PW91 predicts that Nb3WO8 (Pmmm) has an average DOS within approximately ±0.4 eV of the Fermi level of 0.481 states/eV per atom. TPSS gives Ni3PtGeSi (P3m1) an average DOS within approximately ±0.4 eV of the Fermi level of 0.488 states/eV per atom. PBEsol predicts that MgCdNiO3 (Cmcm) has an average DOS within approximately ±0.4 eV of the Fermi level of 0.297 states/eV per atom, a spin polarisation in the vicinity of the Fermi level of -44.34 % and a maximum local spin moment of 1.191 μ_B. AM05 predicts that NiCu2O3 (P42/mmc) has an average DOS within approximately ±0.4 eV of the Fermi level of 0.628 states/eV per atom. revTPSS gives MnP-type IrSi (Pnma) an average DOS within approximately ±0.4 eV of the Fermi level of 0.389 states/eV per atom. PBE gives MnCaSO2 (P4/mmm) (at 6 GPa) an average DOS within approximately ±0.4 eV of the Fermi level of 0.256 states/eV per atom and a maximum local spin moment of 2.499 μ_B. PBE gives W3Ti2HfN6 (P3m1) (+2% biaxial strain in the (0001) plane, other dimensions held) an average DOS within approximately ±0.4 eV of the Fermi level of 0.406 states/eV per atom. LDA predicts that In (R-3m) (remark: doubtful) has an average DOS within approximately ±0.4 eV of the Fermi level of 0.440 states/eV per atom. GFN1-xTB (tight binding) gives Si6CGe5 (P3m1) (at 6 GPa) an average DOS within approximately ±0.4 eV of the Fermi level of 0.101 states/eV per atom. PBE gives CrS2 (Fd-3m) (spins ferromagnetic) an average DOS within approximately ±0.4 eV of the Fermi level of 0.659 states/eV per atom, a spin polarisation in the vicinity of the Fermi level of 79.86 % and a maximum local spin moment of 2.147 μ_B. SCAN gives CrMoW2C4 (Pmm2) (Pmm2 order with 44% unlike pairs) an average DOS within approximately ±0.4 eV of the Fermi level of 0.224 states/eV per atom. When ZnMn3C (cubic, Pm-3m) is measured, the ordered moment is 1.6 μB (for Mn, ferromagnetic cubic phase, between 233 K and 380 K). LAK gives cubic antiperovskite ZnMn3C (spins ferromagnetic) an average DOS within approximately ±0.4 eV of the Fermi level of 0.388 states/eV per atom, a spin polarisation in the vicinity of the Fermi level of -7.91 % and a maximum local spin moment of 3.372 μ_B. PBE predicts that In6PAs3Sb2 (P3m1) (+1.2% biaxial strain in the (0001) plane) has an average DOS within approximately ±0.4 eV of the Fermi level of 0.494 states/eV per atom, a total energy per atom referenced to zero strain of 1.610 meV/atom and a mean biaxial stress (tension positive) of 0.897 GPa. TPSS predicts that ordered Ta0.5Nb0.5C (Cm) has an average DOS within approximately ±0.4 eV of the Fermi level of 0.332 states/eV per atom. PBE predicts that RuSrO3 (Pnma) (-2.4% biaxial strain in the (100) plane) has an average DOS within approximately ±0.4 eV of the Fermi level of 0.806 states/eV per atom. SCAN gives Pd4Ir4GeSi7 (Pm) (+4.5% shear strain between [010] and [001]) an average DOS within approximately ±0.4 eV of the Fermi level of 0.217 states/eV per atom.